Simulation summary

Crystal	Symmetry	System	Method	Calculated electronic band gap [eV]
tetragonal BaSrCa₂Sb₂O	I4mm	-3.6% biaxial strain in the (001) plane, other dimensions held	rSCAN	0.72
tetragonal NaBa₄CuC₂O₁₀	I4̄2m	-	MGGAC	1.61
hexagonal HfTiCSb	P6₃mc	-	r2SCAN	0.00
rhombohedral Sc₆WO₁₂	R3̄	+3.6% shear strain between [1-100] and [0001]	HSE06	4.74
orthorhombic K₂PtTe₂	Cmc2₁	-	PBE0-1/3+SOC	2.98
monoclinic Y₂H₂Te₃Se	Pm	-	DD-PBE0	1.58
rhombohedral CdCN₂	R3̄m	-0.8% biaxial strain in the (11-20) plane	DD-RSH-CAM	4.37
rhombohedral Ba₃Sb₂O₈	R3̄m	+2.4% biaxial strain in the (0001) plane	PBEsol	2.77